Calculations on LiZr3C2 [P63/mmc] with PBEsol yield a DOS within ~0.4 eV of EF of 0.578 states/eV per atom. Calculations on Mg3HfIr8 [P3m1] with HSE06 yield a DOS within ~0.4 eV of EF of 0.401 states/eV per atom. With AM05, we obtain for tin antimonide (SnSb) [Pmna] a DOS within ~0.4 eV of EF of 0.486 states/eV per atom. Calculations on intermetallic Zr5CdPb3 [P6_3/mcm] (ε_biax = +1% in the (0001) plane) with r2SCAN yield a DOS within ~0.4 eV of EF of 0.732 states/eV per atom, a strain-induced change in total energy of 3.141 meV/atom and a ⟨σ∥⟩ (tension positive) of 2.298 GPa. With PBEsol, we obtain for Cu2ZnSnSe2Te2 [P1] (P1 atomic arrangement with 50% mixed pairs) a DOS within ~0.4 eV of EF of 0.332 states/eV per atom and a ΔE relative to the C2 configuration of 48.18 meV/atom. Calculations on Hf2Zr6ON [P4/mmm] (P4/mmm order with 33% unlike pairs) with PBEsol yield a DOS within ~0.4 eV of EF of 0.803 states/eV per atom and a ΔE relative to the Fm-3m configuration of 4.369 meV/atom. With vdW-DF2, we obtain for La2Fe4AsPN2 [Amm2] (ferromagnetic configuration) a DOS within ~0.4 eV of EF of 0.995 states/eV per atom and a highest spin magnetic moment among all atomic sites of 0.000 Bohr magnetons. With r2SCAN, we obtain for yttrium manganese iron silicide (YMnFeSi2) [F222] (external pressure of 12 GPa) a DOS within ~0.4 eV of EF of 0.497 states/eV per atom, a spin polarisation of the electronic states near the Fermi level of -30.72 % and a highest spin magnetic moment among all atomic sites of 2.311 Bohr magnetons. With r2SCAN, we obtain for VCoSi [Pnma] (+3.6% shear strain between [100] and [010]) a DOS within ~0.4 eV of EF of 0.626 states/eV per atom, a strain-induced change in total energy of 8.139 meV/atom and a σ_shear of 6.131 GPa. With BEEF-vdW, we obtain for intermetallic CrPt2Cd [P4/mmm] a DOS within ~0.4 eV of EF of 0.753 states/eV per atom and a highest spin magnetic moment among all atomic sites of 2.584 Bohr magnetons. Calculations on Hf3NbAl12 [Im-3m] with OFR2 yield a DOS within ~0.4 eV of EF of 0.494 states/eV per atom. With HSE06, we obtain for intermetallic Cu8In3Sn [R3m] a DOS within ~0.4 eV of EF of 0.188 states/eV per atom. With GAM, we obtain for intermetallic TaWRh4Ni2 [Amm2] a DOS within ~0.4 eV of EF of 0.668 states/eV per atom. With HSE06+D3(BJ), we obtain for C6H8N8Se8 [C2/m] (external pressure of 3 GPa) a DOS within ~0.4 eV of EF of 0.104 states/eV per atom. With PBEsol, we obtain for Mn6S3SeTe2 [Cm] a DOS within ~0.4 eV of EF of 0.635 states/eV per atom, a spin polarisation of the electronic states near the Fermi level of -56.99 % and a highest spin magnetic moment among all atomic sites of 4.135 Bohr magnetons. Calculations on intermetallic MnFe2PdNi2 [Pmmm] with BEEF-vdW yield a DOS within ~0.4 eV of EF of 0.944 states/eV per atom and a highest spin magnetic moment among all atomic sites of 3.005 Bohr magnetons.